First-principles data

| Compound | Case | Method | Remark | min. E_seg, E(most stable segregation site) − E(most stable site in bulk Mo) [eV] |
|---|---|---|---|---|
| S at the Σ7 (321) symmetric tilt boundary with a [-111] tilt axis in bcc molybdenum | 1.08 at/nm² of solute | RPBE | the same calculation in r2SCAN missed its lab check | -2.19 |